Simulation summary

Compound & System & Theory & Remark & Result \\
\hline
solid Fe(C10H14O2)(CO)3 (C10H14O2 has SMILES CC(=O)OC1=CC(C)(C)CC=C1) & molecular crystal, space group P-1, Z = 2 in the primitive cell & r2SCAN-D4//rev-vdW-DF2 & the same calculation in rev-vdW-DF2 missed its lab check on differences between like compounds; melting and decomposition are ignored; this method overstates metal-organics' vapor pressures, on average over tenfold & log10 VP (Pa, 25 °C) 0.6; log10 VP (Pa, 75 °C) 2.9; log10 VP (Pa, 125 °C) 4.7; T_sub at a vapor pressure of 1 Torr 329 K \\
solid Fe(C11H11ClSi) (C11H11ClSi has SMILES C[Si](Cl)(c1ccc[cH-]1)c1ccc[cH-]1) & molecular crystal, Cc symmetry, 2 formula units per primitive cell & r2SCAN-D4//rev-vdW-DF2 & the same calculation in rev-vdW-DF2 missed its lab check on differences between like compounds; melting and decomposition are ignored; this method overstates metal-organics' vapor pressures, on average over tenfold & log10 VP (Pa, 25 °C) 0.3; log10 VP (Pa, 50 °C) 1.5; log10 VP (Pa, 100 °C) 3.3; log10 VP (Pa, 150 °C) 4.6; T_sub at a vapor pressure of 1 Torr 340 K \\
solid Os(C7H7O)(C5H5) (C7H7O has SMILES CC([O-])=C1C=CC=C1) & molecular crystal, space group P21/c, Z = 4 in the primitive cell, hypothetical structure based on the Ru analogue & PBE0-D4//rev-vdW-DF2 & the same calculation in rev-vdW-DF2 missed its lab check on differences between like compounds; melting and decomposition are ignored; this method overstates metal-organics' vapor pressures, on average over tenfold & log10 VP (Pa, 25 °C) -1.0; log10 VP (Pa, 75 °C) 1.5; log10 VP (Pa, 125 °C) 3.4; log10 VP (Pa, 175 °C) 4.8; T_sub at a vapor pressure of 1 Torr 363 K \\
solid Al(hmds)2(C7H13N)H (C7H13N has SMILES C1CN2CCC1CC2) & molecular crystal, space group P-1, Z = 2 in the primitive cell, hypothetical structure based on the Ga analogue & rev-vdW-DF2 & this method missed its lab check on differences between like compounds; melting and decomposition are ignored; this method overstates metal-organics' vapor pressures, on average over tenfold; this functional's sublimation energies depend on the pseudopotentials & log10 VP (Pa, 25 °C) -8.7; log10 VP (Pa, 200 °C) 0.7; log10 VP (Pa, 250 °C) 2.2; log10 VP (Pa, 300 °C) 3.5; T_sub at a vapor pressure of 1 Torr 519 K \\
solid Fe(C8H10O4)(CO)3 (C8H10O4 has SMILES C=C(C(=C)C(=O)OC)C(=O)OC) & molecular crystal, space group P21/c, Z = 4 in the primitive cell & r2SCAN-D4//rev-vdW-DF2 & the same calculation in rev-vdW-DF2 missed its lab check on differences between like compounds; melting and decomposition are ignored; this method overstates metal-organics' vapor pressures, on average over tenfold & log10 VP (Pa, 25 °C) -0.3; log10 VP (Pa, 50 °C) 1.0; log10 VP (Pa, 100 °C) 3.2; log10 VP (Pa, 150 °C) 4.9; T_sub at a vapor pressure of 1 Torr 346 K \\
solid Au2(C10H17N2)2 (C10H17N2 has SMILES CC1(C)CC2CC(C)(C)[N-]C2=N1) & molecular crystal, space group Pbca, Z = 4 & rev-vdW-DF2 & this method missed its lab check on differences between like compounds; melting and decomposition are ignored; this method overstates metal-organics' vapor pressures, on average over tenfold; this functional's sublimation energies depend on the pseudopotentials & log10 VP (Pa, 25 °C) -10.8; log10 VP (Pa, 250 °C) 1.0; log10 VP (Pa, 300 °C) 2.3; log10 VP (Pa, 350 °C) 3.5; T_sub at a vapor pressure of 1 Torr 564 K \\
solid phase of Pt2(CO)2Cl4 & molecular crystal, space group P42/m, Z = 2 in the primitive cell & r2SCAN+rVV10//rev-vdW-DF2 & the same calculation in rev-vdW-DF2 missed its lab check on differences between like compounds; melting and decomposition are ignored & log10 VP (Pa, -25 °C) -2.1; log10 VP (Pa, 25 °C) 1.0; log10 VP (Pa, 75 °C) 3.2; T_sub at a vapor pressure of 1 Torr 321 K \\
solid Sr(C5Me5)2(thf)2 & molecular crystal, space group C2/c, Z = 4 in the primitive cell & r2SCAN+rVV10//rev-vdW-DF2 & the same calculation in rev-vdW-DF2 missed its lab check on differences between like compounds; melting and decomposition are ignored & log10 VP (Pa, 25 °C) -13.3; log10 VP (Pa, 225 °C) -0.5; log10 VP (Pa, 275 °C) 1.3; log10 VP (Pa, 325 °C) 2.7; T_sub at a vapor pressure of 1 Torr 577 K \\